Calculated properties

formula	case	theory	remark	result
reduced-density amorphous InGaZnO4 (ρ = 5.24 g cm⁻³)	In atom (neighbours O at 2.00, 2.03, 2.15 and 2.20 Å; nearest metal Zn at 3.11 Å; 2.33 Å from the defect) at an O vacancy (charge +2; the missing O was bonded to 1 In, 1 Ga and 1 Zn; nearest metals In at 2.3 Å, Zn at 2.4 Å, Ga at 2.8 Å, In at 3.1 Å and Ga at 3.4 Å)	LAK on r2SCAN geometries	such values missed their lab check, which had only other elements; a learned potential made the glass	¹¹⁵In NMR quadrupolar coupling parameter C_Q 650 MHz; EFG asymmetry parameter η 0.56
amorphous In2O3	In atom (bonded to 6 O; 2.75 Å from the defect) at interstitial H (charge -1; as H on metal; nearest metals In at 1.9 Å, In at 2.0 Å, In at 2.8 Å, In at 2.8 Å and In at 3.3 Å)	HSE06 on r2SCAN geometries	such values missed their lab check, which had only other elements; a learned potential made the glass; usually not the lowest form at this charge	¹¹⁵In NMR quadrupolar coupling parameter C_Q -256 MHz